{"compound": "KHF2", "space_group": "I4/mcm", "system": "uniaxial strain ∥ [100]: +0.75%", "method": "r2SCAN", "electron band mass [m_0]": 0.57}
{"compound": "Al4TeSeS2", "space_group": "P3m1", "system": "under uniaxial strain of +3% in the [11-20] direction, other dimensions fixed", "method": "PBE+D3(BJ)", "electron band mass [m_0]": 0.59}